Simulation summary

According to PET-OMat-S (machine-learned potential), NbTaHfTe6 (Cm) (remark: doubtful: it includes the strain energy of another functional's geometry) has a mixing energy relative to HfTa2Te6 and HfNb2Te6 in the C2/m structure of -0.511 meV/atom.